Simulation summary

At the MACE-MPA-0 (machine-learned potential) level, Sn2SiGeSe8 (Pmmm) shows a formation energy of -0.05 eV/atom.
At the PET-OMAD-S (machine-learned potential) level, Hf₂Si₄C₃Ge₃ (P3m1) shows a formation energy of 0.06 eV/atom.
At the PBE level, In₂TeS (Ima2) (remark: doubtful: it includes the strain energy of another functional's geometry) shows a formation energy of -0.35 eV/atom.
According to WC, intermetallic Rh₂CoPtAl₄ (P4/mmm) (remark: doubtful: it includes the strain energy of another functional's geometry) has a formation energy of -0.90 eV/atom.
According to PBEsol, the zirconium tantalum niobium nitride ZrTaNb₂N₄ (Pmm2) has a formation energy of -1.47 eV/atom.
According to PBEsol+D3(BJ), Mg₂PI (R3m) has a formation energy of -0.69 eV/atom.
According to PBE, CsKAgInCl₆ (P4/nmm) (remark: doubtful: it includes the strain energy of another functional's geometry) has a formation energy of -1.47 eV/atom.
According to optB88-vdW, AgCd₂CCl (Imma) (Cm configuration) (remark: doubtful: it includes the strain energy of another functional's geometry) has a formation energy of 0.21 eV/atom.
According to LDA, the tungsten hafnium tin sulfide W₂HfSnS₈ (C2/m) (remark: doubtful: it includes the strain energy of another functional's geometry) has a formation energy of -0.85 eV/atom.
According to r2SCAN, the hafnium silicide HfSi₂ (P6/mmm) has a formation energy of -0.13 eV/atom.
At the rev-vdW-DF2 level, CdSeMoO6 (P-421m) shows a formation energy of -1.51 eV/atom.
According to PBE, the titanium zirconium sulfide TiZrS₄ (P3̄m1) (remark: doubtful: it includes the strain energy of another functional's geometry) has a formation energy of -1.39 eV/atom.